First-principles data

r2SCAN predicts that orthorhombic La2Ge5 (Cmmm, no. 65) has a (ρλ)_max (worst transport axis) of 221 ×10⁻¹⁶ Ω m². r2SCAN gives monoclinic Al2Au4Ba3 (C2/m, no. 12) a (ρλ)_max (worst transport axis) of 49.6 ×10⁻¹⁶ Ω m². r2SCAN gives MgPdSi2 (P21/m) a (ρλ)_max (worst transport axis) of 62.2 ×10⁻¹⁶ Ω m². r2SCAN predicts that tetragonal Sc3CaSe4 (P4/mmm, no. 123) has a (ρλ)_max (worst transport axis) of 35.1 ×10⁻¹⁶ Ω m². r2SCAN gives monoclinic Au6ZrSc2 (C2/m, no. 12) a (ρλ)_max (worst transport axis) of 38.0 ×10⁻¹⁶ Ω m². r2SCAN predicts that Ti3Ni2Au (P-3m1) has a (ρλ)_max (worst transport axis) of 28.6 ×10⁻¹⁶ Ω m². r2SCAN predicts that RhPtBi2 (Pm) has a (ρλ)_max (worst transport axis) of 15.6 ×10⁻¹⁶ Ω m². r2SCAN predicts that monoclinic In2Au2Pd3 (C2/m, no. 12) has a (ρλ)_max (worst transport axis) of 12.2 ×10⁻¹⁶ Ω m².